Calculated properties

crystal & space group & system & method & remark & result \\
\hline
amorphous Ga-Zn oxide (Ga:Zn = 1:2) & - & O atom (neighbours Ga at 1.89 Å (which has 4 O), Ga at 1.90 Å (4 O), Zn at 2.07 Å (4 O)), defect-free, quenched sample 7, 1 eV broadening, energy scale calibrated to ZnO's measured peak & r2SCAN with a full core hole & not checked against measurements; a learned potential made the glass & oxygen K-edge photoabsorption cross section at peak 1 of 3 1.15 Mb; O K-edge XAS intensity at the top of peak 2 of 3 (as a cross section) 1.02 Mb; maximum cross-section of the 3rd of 3 peaks in the O K-edge absorption spectrum 0.44 Mb \\
Si & - & pair made of a Bi substitutional and an Au substitutional, ground-state structure at each charge state q & DD-r2SCAN & the spin is unsure & lowest principal value of the force dipole tensor at defect charge q = +1, Fermi level at the top of the valence band (positive when it dilates the crystal) 4.3 eV; middle principal elastic dipole moment at charge +1, Fermi level at VBM (sign convention: positive expands the crystal) 12.5 eV; largest elastic dipole eigenvalue at charge +1, Fermi energy at the valence-band maximum (positive if the lattice expands) 18.0 eV \\
monoclinic HfO₂ & - & pair made of Sr at the Hf position and C at the O position, charge -2, on the O site with 3 Hf at 2.04 to 2.14 Å, atom: Hf with 6 O at 1.97 to 2.49 Å and 1 C at 2.11 Å, 2.1 Å from the defect & HSE06 ΔSCF on r2SCAN geometries & such values missed their lab check, which had only other elements; the frozen core may make Hf's shifts 10 to 20% too large & Hf 4f binding energy shift with respect to the pristine bulk -1.41 eV \\
intermediate (IM) on the aqueous-phase pathway for Zn–Te bond breaking by HF in the Zn(OH)(H₂O)₂-TeH cluster model of ZnTe & - & 3 further explicit waters, etchant at 1 mol/L, a path on which the metal first binds the new group; at this point: with the bond whole and a new group other than water on the metal & B3LYP-D4/C-PCM & - & distance between the central Zn and the leaving Te 2.571 Å; interatomic distance between Zn and F in the new bond 1.958 Å; ∠(new ligand–central atom–leaving group) 118 deg \\
polar orthorhombic (Pca21) HfO2 with Sr on 6.25% of the cation sites and Ta on 12.5% of the cation sites & - & stress-free, one quasi-random Hf26Ta4Sr2O64 cell & r2SCAN+rVV10 & not checked against measurements & tr(ε_∞)/3 4.79 \\
Ge(111), with one H on each top Ge atom & - & etch step (*Ge)Ge(OH)3 + H2O(g) → *GeH + Ge(OH)4(g) (H2O breaking the last Ge-Ge back bond), 1.25 nm² cell & r2SCAN+rVV10 & - & Ge-O distance at the transition state (a bond that the reaction forms) 1.94 Å; Ge-H distance at the transition state (a bond that the reaction forms) 2.15 Å; scissile O–H bond length in the transition structure 1.04 Å; scissile Ge–Ge bond length in the transition-state geometry 3.39 Å \\
amorphous In-Zn oxide (In:Zn = 1:2) & - & O atom (bonded to 1 In and 3 Zn; 2.95 Å from the defect) at interstitial H (charge +1; as a hydroxyl; nearest metals Zn at 2.2 Å, Zn at 2.5 Å, In at 2.6 Å, In at 2.6 Å and In at 2.8 Å) & LAK on r2SCAN geometries & such values missed their lab check; a learned potential made the glass & ¹⁷O quadrupolar coupling constant C_Q 2.23 MHz \\
the aqueous oxidation of the Al-P bond of Al(OH)2(H2O)-PH2 (a cluster model of AlP) by Br2 & - & 3 further explicit waters, etchant at 1 mol/L, multistep oxidation & PBE0-D3(BJ)/SMD//B3LYP-D4 & this method missed its lab check; no saddle was found, so a constrained structure stands in for it; in ωB97M-V/SMD it lies below a neighboring minimum, so is no barrier from that side; includes the metal's uptake of water; the metal may hold too few waters & ΔG_rel of the first saddle point vs. separated reactants, new P-Br bond with Br-Br breaking, 25 °C -10.5 kJ mol⁻¹; ΔG_TS2 relative to the free reactants (Al-P breaking, T = 25 °C) -198.9 kJ mol⁻¹ \\
P42/nmc tetragonal Hf₀.₂₅Zr₀.₇₅O₂ containing 6.25% silicon on the metal sites & - & cell and ions relaxed to zero stress, single Zr₂₃Hf₇Si₂O₆₄ SQS cell & r2SCAN+rVV10 & not checked against measurements & min(a_pc, b_pc, c_pc) 5.052 Å; pseudocubic lattice parameter b_pc, with a_pc ≤ b_pc ≤ c_pc 5.064 Å; maximum pseudocubic lattice parameter 5.207 Å \\
rutile TiO₂ & - & Re at the Ti position, spin-polarized, total moment 3 μB at charge state 0 and 4 μB at charge state -1 & DD-r2SCAN & the spin is unsure; depends on the cell's size & (0/−) level relative to the valence band maximum 3.15 eV; (0/−) level's depth below the conduction band minimum 0.33 eV \\
amorphous In-Zn mixed oxide with a molar In-to-Zn ratio of 2:1 & - & Zn atom (bonded to 4 O and 1 H; to 5 O without the defect; 2.15 Å from the defect) at an O vacancy holding one H (charge -1; as H on metal; the missing O was bonded to 2 In and 2 Zn; nearest metals Zn at 1.8 Å, In at 1.8 Å, Zn at 2.3 Å, In at 2.3 Å and Zn at 3.3 Å) & r²SCAN & not checked against measurements; a learned potential made the glass; the structure isn't a minimum in HSE06; it may ionize in a larger cell; metals trap two of the electrons, and in HSE06 such forms are almost never as stable as charge +1; without the cell's charged background, about 0.2 eV higher per unit of positive charge; with the core hole its sign may differ & ΔE_B(Zn 1s, initial state) with respect to the pristine-film Zn average -0.04 eV; ΔE_B(Zn 1s, initial state) with respect to the same site in the defect-free cell 0.42 eV \\
beta-Ga2O3 & C2/m & N on O's site next to a vacancy of Ga, on the Ga site with 4 O neighbours at a mean 1.84 Å and the O site with 3 Ga neighbours at a mean 1.87 Å, net spin 0 μB at charge +2 and 1 μB at charge +1 & HSE06 + one-dimensional multiphonon theory & one charge is never the lowest (negative U); the same atoms are lower as another defect; it has rearranged away from the named sites; such values missed their lab check badly, and real capture can be far faster & direct multiphonon electron capture cross-section at 300 K, charge state +2 2.1e-14 cm²; direct multiphonon electron capture cross-section at 150 K, charge state +2 4.8e-14 cm²; direct multiphonon electron capture cross-section at 450 K, charge state +2 1.2e-14 cm²; nonradiative electron capture coefficient at 300 K, direct multiphonon emission, for a center initially in charge state +2 4.8e-07 cm³/s; apparent activation energy for thermally activated electron capture, from σ_n(T) near 300 K, capture at charge +2 -0.03 eV \\
a-Al₂O₃/a-In₃GaZn₂O₈ stack & - & In atom (bonded to 4 O at 1.99 to 2.23 Å; 2.6 Å from the defect's centre; 7.2 Å into the amorphous In3GaZn2O8 from the other interface) at an O vacancy (charge +2; 5.2 Å into the amorphous In3GaZn2O8 from the interface) in a stack & HSE06 ΔSCF & atoms' shifts narrowly missed their lab check; one small model of the interface; includes a wider rearrangement of the stack & In 3d BE shift vs. the same atom without the defect 0.86 eV \\
adsorbate-free α-Al₂O₃(0001) & - & band of the antisymmetric Al-O stretch of O bonded to three Al and Mo (mixed with the Al-F stretch of F bonded to Al and Mo; the lower in wavenumber of 2 such; one mode per cell) at the reacting site after the step MoF6 → MoF5* + F*, A_cell = 1.4 nm² & r2SCAN+rVV10 & not checked against measurements; the product may have lower forms; less sure, as it couples to atoms that were held & I_IR per cell (E ⊥ surface) 4.6 km/mol \\
the reaction Ti(CH2)Cl3* → TiCl3* + CH2* on Si/Ti-terminated Ti5Si3(0001) & - & - & r2SCAN+rVV10//rev-vdW-DF2 & the same calculation in rev-vdW-DF2 missed its lab check; run without spin, with rev-vdW-DF2's change with spin added; the program warned about an electronic state & forward barrier E_a,fwd, referenced to the adsorbed reactant 0.16 eV \\
amorphous SiBCN with 8% H (modelled as Si28B24N54C8H10) & - & one Xe atom, at one cell's bottleneck, in a ring of 5 Si, 4 B, 1 C and 8 N atoms, centred 1.65 Å from the nearest atom of the undisturbed glass, closest contact Xe to H 2.00 Å & rev-vdW-DF2 on r2SCAN+rVV10 geometries & not checked against measurements; the glass is a bond-switching model & activation energy for permeation, from the gas phase to the top of the easiest path through the glass 2.01 eV; E_TS − E_min for diffusion (TS: highest point of the easiest path through the glass, min: lowest-energy site) 2.20 eV \\
amorphous InGaZnO4 of low density (5.53 g/cm³) & - & random O atom, defect-free & r2SCAN with half a core hole & such values missed their lab check; a learned potential made the glass & O K-edge NEXAFS centroid position (528 to 548 eV, broadened by 1 eV, energy axis calibrated on the experimental ZnO peak, mean of the 4 absorbing sites with a first coordination shell of 4 In) 538.51 eV; centroid of the O K-edge X-ray absorption spectrum from 528 to 548 eV, broadened by 1 eV, aligned to the experimental peak of ZnO and averaged over the 6 O sites coordinated by 1 In and 2 Ga 539.13 eV; O K-edge XAS centroid (528–548 eV, 1 eV broadening, calibrated to the measured ZnO peak, averaged over the 10 O sites bonded to 1 In, 1 Ga and 1 Zn) 538.85 eV; O K-edge XAS centroid (528–548 eV, 1 eV broadening, calibrated to the measured ZnO peak, averaged over the 4 O sites bonded to 1 In, 1 Ga and 2 Zn) 539.00 eV \\
Nb₃Al & Pm-3n & free-standing (100) slab, 1.76 nm thick,, transport at 300 K along the in-plane <100> axis of higher resistivity, slab of 13 atomic layers ending in Al/Nb planes on both sides & r²SCAN & not checked against measurements; magnetic here, unlike the bulk, perhaps spuriously; functionals differ widely on its moments & width-normalised ballistic conductance for a chemical potential shift of -0.2 eV 10.1 G₀/nm; width-normalised ballistic conductance for a chemical potential shift of -0.1 eV 9.06 G₀/nm; width-normalised ballistic conductance for a chemical potential shift of +0.1 eV 8.78 G₀/nm; width-normalised ballistic conductance for a chemical potential shift of +0.2 eV 9.07 G₀/nm \\
α-cristobalite SiO2(101) with 4.9 single silanols per nm² & - & band of the C-C stretch of CH bonded to two C and Zr (the lower in wavenumber of 2 such; one mode per cell) at the reacting site after the step O-SiMe3* + ZrCp(NMe2)3 → O-Zr(C5H5)(NMe2)2* + SiMe3(NMe2) (earlier: SiMe3(NMe2) binds at O-H and loses NMe2 as HNMe2), 1.6 nm² cell & r2SCAN+rVV10 & such values missed their lab check in r2SCAN+rVV10; the product may have lower forms & band position (harmonic approximation) 1148 1/cm; harmonic vibrational frequency upon H-to-D isotopic substitution 1089 1/cm \\
gas-phase dissociation Si(OMe)3(dmae)⁺ → Si(OMe)3 + dmae⁺ (rearranged) & - & dmae: 2-dimethylaminoethoxo & ωB97M-V//ωB97X-D3(BJ) & not checked against measurements & D(0 K) 2.81 eV \\
a shorted capacitor of polar (Pca21) Hf0.5Zr0.5O2 (001) between Ti-ended TiN(111) electrodes & - & 8 cation planes thick, ordered alloy, rock-salt TiN strained to fit the film, abrupt single-domain model, polarization counted from cubic fluorite, with Al in place of the metal of the electrode's first plane at its top interface, at the bottom electrode & spin-polarized r2SCAN+rVV10 on geometries relaxed without spin & the same calculation in r2SCAN+rVV10 missed its lab check; electrons in the film probably pin an interface's barrier; includes any change in the interface's bonding & n-type Schottky barrier for P away from the electrode relative to P toward it 0.56 eV \\
rhombohedral perovskite LaAlO₃ & - & Ru interstitial defect & DD-RSH-CAM & a lower state may be missing; this method missed its lab check on levels & 300 K emission peak width (FWHM) for capture of a CBM electron by the +2 charge state 0.72 eV \\
beta-Si₃N₄ & - & Hg at the Si position, charge +1, spin 3/2, about C1 symmetry, nucleus: Si with 4 N at 1.71 to 1.74 Å, 3.66 Å from the atom with the most spin & HSE06 & the ground state is unsure; the isotropic part lacks core polarization & eigenvalue of A(²⁹Si) closest to zero 8.72 MHz; ²⁹Si principal hyperfine coupling constant (intermediate in magnitude) 8.83 MHz; ²⁹Si A-tensor eigenvalue of greatest magnitude 9.26 MHz \\
elementary step Si₂H₆_ad → 2 SiH₃_ad on Ru(10-15) with an O precoverage of 8.9 × 10¹⁴ atoms/cm² & - & lateral cell area: 1.35 nm² & harmonic transition-state theory on RPBE//rev-vdW-DF2 & it may split as it lands; the layer rearranges into a higher form than its reference, and a lower one may exist; the search may have missed a lower arrangement of the layer & log10 of the forward rate constant in s⁻¹ at 200 °C 7.5; log10 of the forward rate constant in s⁻¹ at 300 °C 8.4; log10 of the forward rate constant in s⁻¹ at 400 °C 9.1 \\